Computed values

According to vdW-DF-cx, Mo$_{2}$W$_{2}$SeTe$_{7}$ (space group P3m1) has an average electron effective mass of 0.52 m₀.
According to GGA-PBEsol, MgZnSe2 (space group P3m1) has an average electron effective mass of 0.13 m₀.